First-principles data

5-atom Pd cluster on the bare m-HfO$_2$(-111) surface, adsorbed without reacting with the surface | rev-vdW-DF2 (remark: the same calculation in r2SCAN+rVV10 missed its lab check) | energy of the heaped or upright form less the flat-lying form: -0.76 eV
Ga DB (As_2O back-bonded) near Al$_2$O$_3$/GaAs(001) with Ga termination, 0.5 Å into the GaAs from interface 2, the lower cation-terminated (001) face of GaAs against Al2O3, total charge 0, reaction: Ga• + HF → Ga-F + H | HSE06 (remark: one path at one site in one model; the released atom ends up bonded, not free; not checked against measurements) | forward barrier: 0.08 eV | reverse barrier: 1.40 eV | reaction energy (final less initial state): -1.31 eV
bare (111)-oriented copper surface, ordered monolayer of the phosphonic acid C6H6F9O3P (R-PO(OH)2 → RPO3H* + ½ H2, R = 1H,1H,2H,2H-perfluorohexyl), 3.04 molecules/nm², 1 per cell | rev-vdW-DF2 (remark: this kind of calculation missed its lab check; such changes were mostly too negative) | change in work function on coating: 0.38 eV
fluorinated silicate glass (SiOF) containing 7 at.% F (Si$_{36}$F$_8$O$_{68}$ cell), one HCl molecule, most favorable site in one cell, center to nearest glass atom 2.9 Å before insertion, shortest contact after insertion 2.32 Å for H–F, no thermal motion | r²SCAN+rVV10 (remark: the glass is a bond-switching model) | Bader charge of the molecule: 0.02 e | bond length in the molecule: 1.284 Å | largest displacement of an atom of the glass: 0.16 Å | strain energy of the glass: 0.03 eV
a shorted capacitor of wurtzite Al0.67Sc0.33N (0001) between Co-ended CoAl(001) electrodes, 8 cation planes thick, ordered alloy with zigzag chains of the rarer cation, CsCl-type CoAl strained to fit the film, abrupt single-domain model | LDA on r²SCAN+rVV10 geometries (remark: the same calculation in HSE06 missed its lab check; sensitive to spin; a band edge may be pinned at the Fermi level) | electron barrier (interface that the polarization points away from): 1.31 eV | electron barrier (interface that the polarization points toward): 0.28 eV | hole barrier (interface that the polarization points away from): 1.15 eV | hole barrier (interface that the polarization points toward): 2.18 eV
isolated Pt adatom on Pt(111), adsorbed without reacting with the surface | RPBE (remark: the same calculation in r2SCAN+rVV10 missed its lab check) | binding energy against the free atom (positive if bound): 3.87 eV
gas-phase reaction Ge(OEt)2 → Ge(OEt) + OEt | a collision-limit estimate on ωB97M(2)//PBE0-D3(BJ) (remark: not checked against measurements) | log10 of an upper bound on the high-pressure rate constant in s⁻¹ (200 °C): -23.4 | log10 of an upper bound on the high-pressure rate constant in s⁻¹ (300 °C): -15.8 | log10 of an upper bound on the high-pressure rate constant in s⁻¹ (400 °C): -10.4
Mo(110) with adsorbed CH$_3$C(CH)N | optB88-vdW//rev-vdW-DF2 (remark: the same calculation in rev-vdW-DF2 missed its lab check) | formation energy (against CH4(g), NH3(g) and H2(g)): 0.99 eV
O-site N dopant in low-density a-InGaZnO$_4$ (5.24 g/cc) | HSE06 (remark: a learned potential made the glass; not checked against measurements, and a related check on crystals missed; a single hole may be bound too weakly) | standard deviation over sites of the effective correlation energy U: 0.55 eV
gas-phase reaction Zr(NMe2)(OMe)3 → ZrH(OMe)3 + MeN=CH2 | transition-state theory on ωB97M-V//PBE0-D3(BJ) (remark: not checked against measurements; the saddle lies below the separated products) | log10 of the high-pressure rate constant in s⁻¹ (200 °C): -6.3 | log10 of the high-pressure rate constant in s⁻¹ (300 °C): -2.9 | log10 of the high-pressure rate constant in s⁻¹ (400 °C): -0.6
Ga(NEt2)3 adsorbed on hydroxylated α-Al2O3(0001), with 15.3 bridging OH per nm², not dissociated, surface concentration 0.73E14 cm-2 | r²SCAN+rVV10 (remark: not checked against measurements; counts from the monomer, though the vapour can be largely dimers; a bond of the surface opens) | adsorption energy (negative if bound): -1.37 eV
the gas-phase reaction [Cd(NEt2)2]2 → 2 Cd(NEt2)2 | r²SCAN-D4//PBE0-D3(BJ) (remark: not checked against measurements) | dissociation enthalpy at 298 K: 129.9 kJ/mol